According to DFT (PBEsol), tetragonal Li2GaVO4 in I-4 has a modulus of rigidity (Hill average) of 34.42 GPa, an E_VRH of 91.24 GPa, a C11 of 100.4 GPa, a C12 of 72.41 GPa, a C13 of 79.51 GPa and a C33 of 132.0 GPa. At the PET-OMat-S (machine-learned potential) level, hexagonal KCdSb in P63/mmc shows a modulus of rigidity (Hill average) of 12.84 GPa, an E_VRH of 31.69 GPa, a C11 of 62.36 GPa, a C12 of 21.98 GPa, a C13 of 5.49 GPa and a C33 of 20.61 GPa. According to MACE-MPA-0 (machine-learned potential), rhombohedral Pd2Si in R-3m has a modulus of rigidity (Hill average) of 49.10 GPa, an E_VRH of 132.9 GPa, a structural energy difference relative to the P-62m form of 84.42 meV atom⁻¹, a Poisson's ratio (Hill) of 0.353, a polycrystalline longitudinal elastic wave velocity v_l of 4.951 km s⁻¹ and a transverse acoustic velocity v_T in polycrystalline form of 2.360 km s⁻¹. At the MACE-MPA-0 (machine-learned potential) level, cubic MgRhPdZn in F-43m shows a modulus of rigidity (Hill average) of 54.20 GPa, an E_VRH of 141.9 GPa, a C11 of 165.3 GPa, a C12 of 103.7 GPa, a C44 of 79.10 GPa and a Poisson's ratio (Hill) of 0.309. At the PET-OMAD-S (machine-learned potential) level, MgCuP in P-62m shows a modulus of rigidity (Hill average) of 57.18 GPa, an E_VRH of 143.7 GPa, a C11 of 184.9 GPa, a C12 of 57.49 GPa, a C13 of 51.65 GPa and a C33 of 195.7 GPa. At the r2SCAN meta-GGA level, orthorhombic BaYAgSe3 in Cmcm shows a modulus of rigidity (Hill average) of 24.46 GPa, an E_VRH of 62.67 GPa, a Poisson's ratio (Hill) of 0.281, a polycrystalline longitudinal elastic wave velocity v_l of 3.718 km s⁻¹ and a transverse acoustic velocity v_T in polycrystalline form of 2.052 km s⁻¹. According to r2SCAN meta-GGA, chalcopyrite MgGeAs2 has a modulus of rigidity (Hill average) of 29.46 GPa, an E_VRH of 75.98 GPa, a C11 of 92.61 GPa, a C12 of 44.28 GPa, a C13 of 48.78 GPa and a C33 of 74.71 GPa. According to MACE-MPA-0 (machine-learned potential), SrB2ZrS3O3 in P1 has a modulus of rigidity (Hill average) of 27.34 GPa, an E_VRH of 72.14 GPa, a Poisson's ratio (Hill) of 0.319, a polycrystalline longitudinal elastic wave velocity v_l of 5.477 km s⁻¹, a transverse acoustic velocity v_T in polycrystalline form of 2.823 km s⁻¹ and a Debye temperature from elastic constants of 368.3 K.